DFT results

Crystal; System; Method; Remark; Result
O vacancy in the vicinity of the a-InGaZnO4/a-Al2O3 interface; at a depth of 1.2 Å in amorphous Al2O3 from interface 1; HSE06; "one site in one model; a metastable level; includes a wider rearrangement of the stack; this method missed its lab check"; +1/0 trap level above the valence band edge of amorphous InGaZnO4 2.37 eV
interstitial H near the interface of amorphous SiO2 on amorphous InGaZnO4; 0.9 Å into the amorphous InGaZnO4 from interface 1, bonded to 1 O at charge +1, bonded to 2 Ga at charge -1; r2SCAN; "one site in one model; a metastable level in HSE06; the glass itself may hold the carrier; the same calculation in HSE06 missed its lab check"; 0/-1 trap level above the valence band edge of amorphous InGaZnO4 0.84 eV